Computed values

Compound & Symmetry & Theory & E$_{form}$ [eV atom⁻¹] \\
\hline
cubic Nb1 Ni2 Zn1 & Fm$\bar{3}$m & revTPSS & -0.23 \\